Computed values

Within r2SCAN meta-GGA, the indium antimonide InSb (space group Cmcm) ((010) biaxial strain, ε = -1%) is found to have a longest distance from Sb to its first shell of neighbours of 3.988 Å and a strain normal to the (010) plane of 0.595 %.